Q: What does N12 give for the (110) surface of VNbO4 (C2/m) (3.7 Å film) (remark: doubtful: it includes the strain energy of another functional's geometry)?
A: The surface energy per unit area is 0.63 J m⁻².

Q: What does mBEEF give for bismuth at the sulfur position (site 2 of 3) in monoclinic PdNb2S6 (C2/m) (1 in every 18 substituted) (remark: doubtful: it includes the strain energy of another functional's geometry)?
A: The energy of substitution is 1.89 eV.

Task: estimate the DFT (PBEsol) result for a (010)-oriented orthorhombic Au4CuGa surface (Cmmm) (16.3 Å thick layer).
Answer: surface energy per unit area 0.96 J m⁻²

Task: estimate the DFT (PBEsol) result for a (110)-oriented tetragonal Ti3RuPd4 surface (P4/mmm) (6.7 Å thick layer).
Answer: surface energy per unit area 1.96 J m⁻²